First-principles data

Within r²SCAN-D4//ωB97X-D3(BJ), the loss of CO from FeF(CO) to give FeF in the gas phase (remark: not checked against measurements; a ground state's spin is unsure) is found to have a bond dissociation energy at 0 K of 1.86 eV.
Within r²SCAN+rVV10, the band of the symmetric N-H stretch of hydrogen-bonded NH2 bonded to Hf and Si (one mode per cell) at the reacting site before the step N-HfCl3* + NH3 → N-HfCl2(NH2)* + HCl (earlier: HfCl4 binds at N-H and loses Cl as HCl) on β-Si<sub>3</sub>N<sub>4</sub>(0001) surface terminated with 6.0 NH<sub>2</sub> and 6.0 NH per nm² (1.5 nm² cell) (remark: such values missed their lab check in r2SCAN+rVV10; rough for a hydrogen-bonded group) is found to have an anharmonic wavenumber (Morse estimate) of 3209 cm-1.
Within r2SCAN, an O atom (bonded to 4 In; 3.84 Å from the defect) at an O vacancy holding two H (charge 0; as two H on metals; the missing O was bonded to 4 In; nearest metals In at 2.0 Å, In at 2.2 Å, In at 2.3 Å, In at 2.6 Å and In at 3.7 Å) in amorphous In<sub>2</sub>O<sub>3</sub> (a-In<sub>2</sub>O<sub>3</sub>) (remark: not checked against measurements; a learned potential made the glass; with the core hole its sign may differ) is found to have an initial-state O 1s binding-energy shift (relative to its element's mean in the defect-free film) of 0.22 eV and an initial-state O 1s binding-energy shift (relative to the same atom without the defect) of 0.18 eV.
Within r2SCAN, tetragonal (P42/nmc) ZrO<sub>2</sub> doped with 6.25 at.% Ti (cation basis) (stress-free, one quasi-random Zr30Ti2O64 cell) (remark: the same calculation in r2SCAN+rVV10 missed its lab check) is found to have an energy relative to the polar Pca21 phase of 19.3 meV per formula unit.
Within r²SCAN+rVV10, a single Mo adatom on bare CoSi2(111), ending in a Si-Co-Si trilayer (remark: this method missed its lab check on barriers) is found to have a hopping diffusion barrier in the easiest direction of 2.490 eV.
Within LAK on r²SCAN geometries, InGaZnO4 (R3m) with Hf on 6.25% of the In sites (7.7×10²⁰ cm⁻³) (crystal with Ga and Zn in separate layers, periodic array of neutral dopants, at the undoped r2SCAN lattice, site symmetry 3m, no spin-orbit coupling) (remark: not checked against measurements; another form is close in energy, and other methods may prefer it) is found to have a Fermi level above the conduction band edge (undoped host with as many electrons in rigid bands) of 0.971 eV and a density of states at the Fermi level (undoped host with as many electrons in rigid bands) of 1.5e+21 per eV per cm³.
Within HSE06, substitutional Ta on the Si site (TaSi) in zinc-blende GeSi is found to have an emission width at 300 K (electron capture at charge +1) of 0.17 eV.
Within ωB97M-V//ωB97X-D3(BJ), gaseous InH3 (name: indium trihydride) is found to have a In 5p share of the extra electron's orbital in the relaxed anion of 76 %, a In 5s share of the extra electron's orbital in the relaxed anion of 12 %, a H 1s share of the extra electron's orbital in the relaxed anion of 9 % and a root-mean-square radius of the extra electron's orbital in the relaxed anion of 2.2 Å.
Within HSE06, N on O's site next to Si on Hf's site in HfO2 (space group Pca21) (in its lowest form at each charge) (remark: not checked against measurements) is found to have a relaxation volume (charge -1, Fermi level at the valence band top) of 3.7 Å³, a relaxation volume (charge -1, Fermi level at the conduction band bottom) of 2.3 Å³, a slope of the formation energy with tensile biaxial strain in the (001) plane (charge -1, Fermi level at the valence band top) of -104 meV/% and a slope of the formation energy with tensile strain under uniaxial stress along [100] (charge -1, Fermi level at the valence band top) of -43 meV/%.
An O atom (neighbours Zn at 1.99 Å (which has 4 O), Zn at 2.00 Å (4 O), Zn at 2.02 Å (3 O), Zn at 2.03 Å (3 O); 1.81 Å from the defect) at an O vacancy holding two H (charge 0; as two H on metals; the missing O was bonded to 4 Zn; nearest metals Zn at 1.9 Å, Zn at 2.0 Å, Zn at 2.1 Å, Zn at 2.1 Å and Zn at 3.7 Å) in amorphous 1:1:4 indium-gallium-zinc oxide was studied in r2SCAN (remark: not checked against measurements; a learned potential made the glass; includes a lasting rearrangement of the glass; with the core hole its sign may differ), where its initial-state O 1s binding-energy shift (relative to its element's mean in the defect-free film) equals 0.17 eV and its initial-state O 1s binding-energy shift (relative to the same atom without the defect) equals 0.51 eV.
Within r²SCAN on HSE06 geometries, a defect pair of an O vacancy and a H interstitial defect (V<sub>O</sub>–H<sub>i</sub>) in α-alumina (charge 0, spin 1/2, about C1 symmetry, nucleus: O with 4 Al at 1.80 to 2.02 Å, 2.02 Å from the atom with the most spin) (remark: this charge is never the stable one; in a test radical the isotropic part was over 25% off the all-electron value) is found to have an isotropic ¹⁷O hyperfine coupling a of -134 MHz and an axial ¹⁷O hyperfine coupling b (A∥ = a + 2b) of -11.1 MHz.
Within r²SCAN ΔSCF, a defect pair of an In substitutional and a Te substitutional (InSi–TeSi) in silicon-I (charge +1, atom: Te with 3 Si at 2.59 Å and 1 In at 2.85 Å, part of the defect) (remark: such values missed their lab check, which had only other elements; one k-point can split like atoms by about 0.3 eV) is found to have a core-level Te 3d binding-energy shift (relative to Te on Si's site at charge +2) of -0.68 eV, an initial-state part of the Te 3d shift (relative to Te on Si's site at charge +2) of -0.75 eV and a final-state (screening) part of the Te 3d shift (relative to Te on Si's site at charge +2) of 0.07 eV.
Within r²SCAN on HSE06 geometries, interstitial H next to interstitial H in monoclinic ZrO2 (space group P21/c) (charge -1, spin 1/2, about C1 symmetry, nucleus: O with 4 Zr at 2.15 to 2.28 Å, 2.16 Å from the atom with the most spin) (remark: this charge is never the stable one) is found to have a quadrupole coupling eQVzz/h of ¹⁷O of 0.36 MHz and a net spin on the atom (in its Voronoi cell) of 0.065 electrons.
Within LAK on r²SCAN geometries, an In atom (bonded to 5 O; to 6 O without the defect; 2.42 Å from the defect) at an O vacancy (charge 0; the missing O was bonded to 3 In and 1 Zn; nearest metals In at 1.5 Å, In at 2.0 Å, In at 2.4 Å, Zn at 2.5 Å and Zn at 3.1 Å) in amorphous InGaZnO<sub>4</sub> (a-InGaZnO<sub>4</sub>) (remark: such values missed their lab check, which had only other elements; a learned potential made the glass) is found to have a quadrupole coupling C_Q of ¹¹⁵In of -111 MHz.
Within LDA + Kubo-Greenwood on PBEsol geometries, randomly placed O atoms on N sites in TaN (space group Fm-3m) (12.0 per 100 lattice sites, or 24% of the N sites, atoms at rest, averaged over directions) (remark: not checked against measurements; the perfect host distorts too; part may come from the host's own distortion; the lattice partly rebuilt itself on relaxing; a cell changed shape, which a film might not allow) is found to have a residual resistivity of 182 μΩ cm and a residual resistivity per defect concentration of 15 μΩ cm per % of sites.
Within ωB97X-D3(BJ), gaseous SiEtCl3 (name: trichloro(ethyl)silane) is found to have a zero-point energy of 1.963 eV.
a Si vacancy near the SiO<sub>2</sub>/4H-SiC interface, with SiO<sub>2</sub> on both polar faces (0.7 Å into the 4H-SiC from interface 1, the Si face, (0001), of 4H-SiC against SiO2, at a site bonded to 3 C + 1 O, Fermi level at the VBM of 4H-SiC, against Si) was studied in HISS (remark: one site in one model; not converged with the cell's size; not checked against measurements), where its formation energy (charge -2) equals 12.76 eV, its formation energy (charge -3) equals 16.00 eV and its formation energy (charge -4) equals 19.98 eV.
the gas-phase dissociative electron attachment e⁻ + MoOCl(NEt2) → MoO(NEt2)⁻ + Cl was studied in B2GP-PLYP-D3(BJ)//ωB97X-D3(BJ) (remark: not checked against measurements; a ground state's spin is unsure; spin-contaminated), where its thermochemical threshold energy at 0 K equals 3.79 eV.
Within RPBE//rev-vdW-DF2, the reaction TiBr4(g) + Si2Cl6(g) + 5 H2(g) → TiSi2(s) + 4 HBr(g) + 6 HCl(g) (remark: this method missed its lab check, putting depositions too far uphill) is found to have an electronic reaction energy of 7.20 eV, a reaction free energy with each gas at 1 bar (200 °C) of 5.00 eV, a reaction free energy with each gas at 1 bar (300 °C) of 4.55 eV and a reaction free energy with each gas at 1 bar (400 °C) of 4.12 eV.
Within ωB97X-D3(BJ), the gas-phase reaction MoCl5 + Si(OSiH3)3 → MoCl4 + SiCl(OSiH3)3 (second reactant: a molecular model of an E′ centre, which is a threefold Si with an unpaired electron; surface modeled: silica) is found to have a reaction entropy at 298 K and 1 bar of -12.3 J/(mol K) and a zero-point contribution to the reaction enthalpy of 2.9 kJ/mol.
Within r²SCAN+rVV10, the reaction Si-O + H2 → Si-H + H-O of one molecule with one Si-O bond in fluorosilicate glass (SiOF) with 7% F (modelled as Si36F8O68) (at one 1.62 Å bond picked as typical, with the attacked Si bonded to 4 O, and the leaving O to 2 Si at an angle of 128° to the bond, with the molecule beside it, before it reacts) (remark: the glass is a bond-switching model) is found to have a Bader charge of the attacked Si of 3.27 e, a Bader charge of the leaving O of -1.63 e, a Bader charge of the molecule's attacking H of -0.04 e and a Bader charge of the transferred H of 0.04 e.
Within harmonic transition-state theory on RPBE//rev-vdW-DF2, the elementary step CH<sub>2</sub>NC* + * → CHNC* + H* on Ni(111) is found to have a log10 of the forward rate constant in s⁻¹ (200 °C) of 1.2, a log10 of the forward rate constant in s⁻¹ (300 °C) of 3.1, a log10 of the forward rate constant in s⁻¹ (400 °C) of 4.4 and a log10 of the backward rate constant in s⁻¹ (300 °C, per site at unit coverages) of 8.5.
the gas-phase dissociation RhH(CO)2⁺ → Rh(CO)2⁺ + H was studied in ωB97M-V//ωB97X-D3(BJ) (remark: not checked against measurements; a ground state's spin is unsure), where its dissociation energy at 0 K equals 2.72 eV.
Cl migration by the interstitial mechanism in rhombohedral LaAlO3 (space group R-3c) (path: the lowest for long-range travel, charge +1) was studied in r2SCAN (remark: not checked against measurements), where its migration barrier equals 1.71 eV.
Within r²SCAN-D4//ωB97X-D3(BJ), gaseous SiH3Cl (name: chlorosilane) (remark: this method's mean absolute error is over its lab check's limit; the ion is at best metastable) is found to have an adiabatic electron affinity of -0.13 eV.
Within transition-state theory on rev-vdW-DF2//r²SCAN+rVV10, the reaction APTES → C9H22NO3Si* + H* (by N-H scission, with the H going to the surface's N; APTES = (3-aminopropyl)triethoxysilane) on clean TiN(100) surface (1.16 nm² cell, gas at 10 Pa) (remark: this method missed its lab check on sticking probabilities; crowded by its periodic images; with estimated vibrations) is found to have a log10 of the rate constant of the reaction from the adsorbed state in s⁻¹ (250 °C) of 1.6.
Within r2SCAN, a Ga atom (with a share of the trapped electrons; neighbours O at 1.84, 1.91 and 1.92 Å; nearest metal In at 2.62 Å; 1.52 Å from the defect) at an O vacancy (charge 0; the missing O was bonded to 2 In and 1 Ga; nearest metals Ga at 1.5 Å, In at 1.7 Å, In at 2.7 Å, Ga at 3.1 Å and Ga at 3.2 Å) in In-Ga-O in the amorphous phase (In:Ga at. ratio 1:1) (remark: such values missed their lab check; a learned potential made the glass) is found to have a quadrupole coupling C_Q of ⁷¹Ga of -17.4 MHz and a field-gradient asymmetry η of 0.30.
Within B2GP-PLYP-D3(BJ)//ωB97X-D3(BJ), the SbH⁺ + Br + 2e⁻ channel in electron ionization of gaseous SbHBr (remark: not checked against measurements) is found to have a thermochemical threshold energy at 0 K of 11.20 eV.
Within harmonic transition-state theory on RPBE//rev-vdW-DF2, SiH<sub>4</sub>(ads) → SiH<sub>3</sub>(ads) + H(ads) on Si-terminated NiSi<sub>2</sub>(111) is found to have a log10 of the forward rate constant in s⁻¹ (200 °C) of 2.2, a log10 of the forward rate constant in s⁻¹ (300 °C) of 3.8, a log10 of the forward rate constant in s⁻¹ (400 °C) of 5.0, a log10 of the backward rate constant in s⁻¹ (300 °C, per site at unit coverages) of -0.3 and a log10 of the reaction probability per collision from the gas (300 °C) of -11.0.
Within r²SCAN + Boltzmann transport with electron-phonon scattering, D019 ZrNi3 (space group P63/mmc) (remark: this method missed its lab check on Hall coefficients for a constant mean free path; so anisotropic that a polycrystal's value can lie far from the mean) is found to have an ordinary weak-field Hall coefficient at 295 K (negative if electron-like) (field along a) of 37.2 ×10⁻¹⁰ m³/C, an ordinary weak-field Hall coefficient at 295 K (negative if electron-like) (field along c) of 79.3 ×10⁻¹⁰ m³/C, an ordinary weak-field Hall coefficient at 295 K (negative if electron-like) (averaged over directions) of 51.2 ×10⁻¹⁰ m³/C and a phonon-limited Hall mobility at 295 K (from the means over directions) of 250 cm²/(V s).
A C interstitial defect (C<sub>i</sub>) in iridium (space group Fm-3m) was studied in RPBE (remark: not checked against measurements), where its formation energy relative to that of C's most stable site equals 0.00 eV.
the gas-phase reaction TaMe5 → TaMe4 + Me was studied in ωB97M-V//PBE0-D3(BJ), where its bond dissociation enthalpy at 298 K equals 233.1 kJ/mol, its Gibbs energy of reaction at 298 K and 1 bar equals 178 kJ/mol, its Gibbs energy of reaction at 500 K and 1 bar equals 142 kJ/mol and its Gibbs energy of reaction at 700 K and 1 bar equals 105 kJ/mol.